First-principles data

Q: What does PBEsol give for rhombohedral CsSbS2 (No. 166)?
A: The elastic constant C13 is 29.28 GPa, the elastic constant C33 is 82.36 GPa, the elastic constant C44 is 27.23 GPa, the Poisson's ratio (Hill average) is 0.262, the longitudinal speed of sound in a polycrystal is 4.001 km/s and the transverse speed of sound in a polycrystal is 2.271 km/s.

Task: estimate the PBEsol result for Ag2CuTaTe4 (P-42m).
Answer: elastic constant C13 14.51 GPa, elastic constant C33 52.38 GPa, elastic constant C44 13.87 GPa, Poisson's ratio (Hill average) 0.267, longitudinal speed of sound in a polycrystal 2.558 km/s and transverse speed of sound in a polycrystal 1.442 km/s

Q: What does WC give for ZnTl2SiP4 (I-42m)?
A: The elastic constant C13 is 52.32 GPa, the elastic constant C33 is 96.35 GPa, the elastic constant C44 is 45.83 GPa, the Poisson's ratio (Hill average) is 0.281, the longitudinal speed of sound in a polycrystal is 4.444 km/s and the transverse speed of sound in a polycrystal is 2.451 km/s.

Task: estimate the PBEsol result for trigonal Mg2PbS3 (No. 164).
Answer: elastic constant C13 48.64 GPa, elastic constant C33 130.6 GPa, elastic constant C44 49.17 GPa, Poisson's ratio (Hill average) 0.259, longitudinal speed of sound in a polycrystal 5.092 km/s and transverse speed of sound in a polycrystal 2.904 km/s

Task: estimate the PBEsol result for hexagonal PtAuAg2 (No. 187).
Answer: elastic constant C13 120.2 GPa, elastic constant C33 256.1 GPa, elastic constant C44 32.47 GPa, Drude plasma energy (mean over directions) 7.220 eV, Drude plasma energy (in the basal plane) 7.713 eV and resistivity times mean free path, ρλ (mean over directions) 9.336 10⁻¹⁶ Ω m²

Q: What does LDA give for Y2SbSe (P4/mmm)?
A: The elastic constant C13 is 18.43 GPa, the elastic constant C33 is 206.1 GPa, the elastic constant C44 is 27.63 GPa, the Poisson's ratio (Hill average) is 0.259, the longitudinal speed of sound in a polycrystal is 4.742 km/s and the transverse speed of sound in a polycrystal is 2.706 km/s.

Task: estimate the PBEsol result for tetragonal WRu2Si (No. 123).
Answer: elastic constant C13 240.1 GPa, elastic constant C33 450.8 GPa, elastic constant C44 165.1 GPa, Poisson's ratio (Hill average) 0.289, longitudinal speed of sound in a polycrystal 6.346 km/s and transverse speed of sound in a polycrystal 3.458 km/s